Simulation summary

rMS-RPBEl run on CuCaAs in P63/mmc finished: density of states within about 0.2 eV of the Fermi level = 0.115 states/eV per atom
WC run on YRu in Pm-3m, -2.25% uniaxial strain along [111], other dimensions held finished: density of states within about 0.2 eV of the Fermi level = 0.824 states/eV per atom, mean Fermi velocity = 5.717 10⁵ m/s, energy relative to the unstrained cell = 5.668 meV/atom, uniaxial stress, positive in tension = -4.648 GPa
r2SCAN run on Ag6Au2Ti in P-1, in the unit cell of MnAu2Ag6 finished: density of states within about 0.2 eV of the Fermi level = 0.462 states/eV per atom
HSE06 run on WMoIr2Ni4 in Amm2 finished: density of states within about 0.2 eV of the Fermi level = 0.489 states/eV per atom
HSE06 run on PtPd3CoMo5 in Pmm2, in the unit cell of Cu5CoPd3Pt finished: density of states within about 0.2 eV of the Fermi level = 0.584 states/eV per atom, spin polarisation near the Fermi level = 4.99 %, largest spin moment on one atom = 1.857 μB
vdW-DF-C09 run on Zr3S3Se2Te in P3m1 finished: density of states within about 0.2 eV of the Fermi level = 0.199 states/eV per atom
OFR2 run on NiRuMoW in Pmm2 finished: density of states within about 0.2 eV of the Fermi level = 0.952 states/eV per atom, mean Fermi velocity = 3.460 10⁵ m/s
HSE03 run on Zn3Ag5 in P2/m finished: density of states within about 0.2 eV of the Fermi level = 0.237 states/eV per atom
WC run on PbSnCdSe3 in I4mm finished: density of states within about 0.2 eV of the Fermi level = 0.069 states/eV per atom
PBEsol run on MnFe3Te4 in P-42m finished: density of states within about 0.2 eV of the Fermi level = 1.188 states/eV per atom, spin polarisation near the Fermi level = 35.11 %, largest spin moment on one atom = 3.001 μB
HSE12s run on Ni4Ir in I4/mmm finished: density of states within about 0.2 eV of the Fermi level = 0.454 states/eV per atom, spin polarisation near the Fermi level = -30.33 %, largest spin moment on one atom = 1.279 μB
r2SCAN+SOC run on CuIr3Zr2Si4 in P-4m2, ε_biax = +2% in the (001) plane finished: density of states within about 0.2 eV of the Fermi level = 0.411 states/eV per atom
SCAN run on TiPt3 in Pmmn finished: density of states within about 0.2 eV of the Fermi level = 0.430 states/eV per atom
r2SCAN run on Laves phase Bi2Rb (remark: doubtful: the k-mesh, or the interpolation on it, may be too coarse) finished: density of states within about 0.2 eV of the Fermi level = 0.292 states/eV per atom
MVS run on PdCuN2 in I-42d finished: density of states within about 0.2 eV of the Fermi level = 0.645 states/eV per atom
r2SCAN-L run on Mo7Nb in P4/mmm, [100], [001] shear strain component = +2.4% finished: density of states within about 0.2 eV of the Fermi level = 0.547 states/eV per atom
optB88-vdW run on Mg2AlSi2 in Immm, -0.8% uniaxial strain along [010] finished: density of states within about 0.2 eV of the Fermi level = 0.343 states/eV per atom
HSE06 run on GaInCo4Y4 in C2, spin polarization neglected finished: density of states within about 0.2 eV of the Fermi level = 0.462 states/eV per atom, energy relative to the ferromagnetic start = 638.2 meV per Co atom
r2SCAN+SOC run on Bi4AuPd3Sr2 in P-4m2 finished: density of states within about 0.2 eV of the Fermi level = 0.422 states/eV per atom
HSEsol run on Bi2Se2Te in I4/mmm finished: density of states within about 0.2 eV of the Fermi level = 0.215 states/eV per atom
r2SCAN run on PdCo4Fe2 in R3m finished: density of states within about 0.2 eV of the Fermi level = 0.784 states/eV per atom, spin polarisation near the Fermi level = -64.60 %, largest spin moment on one atom = 2.798 μB
PBEsol run on NbHfZnC in P2/m, in the unit cell of MgHfNbC finished: density of states within about 0.2 eV of the Fermi level = 0.574 states/eV per atom, shear modulus (Hill average) = 53.89 GPa, Young's modulus (Hill average) = 131.9 GPa, Poisson's ratio (Hill average) = 0.224, longitudinal speed of sound in a polycrystal = 4.169 km/s, transverse speed of sound in a polycrystal = 2.486 km/s
mBEEF run on AlCoMn6 in P4/mmm (remark: doubtful) finished: density of states within about 0.2 eV of the Fermi level = 0.724 states/eV per atom, spin polarisation near the Fermi level = -38.42 %, largest spin moment on one atom = 3.001 μB
WC run on ZnCu3Ni4 in I4/mmm, ε_biax = -1.6% in the (100) plane (remark: doubtful: the average over energy may be far from the value at the Fermi level itself, and can even change the other way) finished: density of states within about 0.2 eV of the Fermi level = 1.203 states/eV per atom
PBEsol run on Ni2PdPtFe6 in P4mm, ε_biax = -1.5% in the (001) plane finished: density of states within about 0.2 eV of the Fermi level = 0.799 states/eV per atom, spin polarisation near the Fermi level = -41.68 %, largest spin moment on one atom = 2.810 μB, mean in-plane stress, positive in tension = -3.216 GPa
rev-vdW-DF2 run on 1T-niobium disulphide finished: density of states within about 0.2 eV of the Fermi level = 0.576 states/eV per atom, mean Fermi velocity = 4.588 10⁵ m/s
TM run on molybdenum(IV) sulfide in R-3m finished: density of states within about 0.2 eV of the Fermi level = 0.477 states/eV per atom, mean Fermi velocity = 3.364 10⁵ m/s
LDA run on Ir2CuAl4 in R-3m finished: density of states within about 0.2 eV of the Fermi level = 0.268 states/eV per atom
LDA run on FeMnSi2 in P4/mmm finished: density of states within about 0.2 eV of the Fermi level = 0.762 states/eV per atom, mean Fermi velocity = 3.298 10⁵ m/s
vdW-DF-cx run on Ir3Ca2Si in R-3m finished: density of states within about 0.2 eV of the Fermi level = 0.626 states/eV per atom
PBEsol run on PtEuGe3 in I4mm, [100], [001] shear strain component = +1.5% finished: density of states within about 0.2 eV of the Fermi level = 0.788 states/eV per atom, spin polarisation near the Fermi level = 59.09 %, largest spin moment on one atom = 6.517 μB, energy relative to the unstrained cell = 0.516 meV/atom, shear stress = 0.553 GPa
LDA run on SnLa4Mg3 in R-3m, in the unit cell of Mg3Y4Sn finished: density of states within about 0.2 eV of the Fermi level = 0.867 states/eV per atom